Calculations on the etch step (*O)3Si(CH3) + HF(g) → (*O)2SiF(CH3) + *OH (HF breaking the Si-O back bond) on amorphous SiO2 with 4.1 Si-CH3 per nm² (at the Si that starts bonded to O at 1.62, O at 1.64, O at 1.67 and C at 1.85 Å, whose 1.62 Å bond breaks, 1.45 nm² cell) with HSE06-D3(BJ)//r2SCAN+rVV10 with a ωB97M-V cluster correction (remark: not checked against measurements; one patch of a glass that a learned potential made; one site of one small amorphous model) yield an adsorption energy before reaction (negative if bound) of -0.37 eV.
Calculations on the reaction Si2H6(g) → SiH3* + SiH3* (dissociative adsorption) at two bonded surface atoms (bare Si and bare Si) on otherwise H-covered Si(110) (1.25 nm² cell) with HSE06-D3(BJ)//r2SCAN+rVV10 with a CCSD(T) cluster correction (remark: not checked against measurements) yield an adsorption energy before reaction (negative if bound) of -0.45 eV and a reaction energy (from the separated reactants to the product) of -2.66 eV.
Calculations on the etch step (*GeCl)(*Si)2SiCl + HCl(g) → (*Si)2SiCl2 + *GeHCl (HCl breaking the Si-Ge dimer bond) on (100) surface of Si0.5Ge0.5 in the 2×1 reconstruction with one Cl at each end of every dimer (at the Si that starts bonded to Cl at 2.05, Si at 2.34, Si at 2.36 and Ge at 2.47 Å, whose 2.47 Å bond breaks, 1.22 nm² cell) with HSE06-D3(BJ)//r2SCAN+rVV10 with a ωB97M-V cluster correction (remark: not checked against measurements; one random arrangement of the alloy) yield an adsorption energy before reaction (negative if bound) of -0.16 eV and a reaction energy (from the separated reactants to the product) of -0.16 eV.
With RPBE//r2SCAN+rVV10, we obtain for the etch step NF3(g) → 3 F (each on 1 Al) + N (on 1 Al and 1 N) (NF3 breaking its N-F bond) on bare AlN(10-10) (0.93 nm² cell) (remark: not checked against measurements) an adsorption energy before reaction (negative if bound) of 0.09 eV and a reaction energy (from the separated reactants to the product) of -9.90 eV.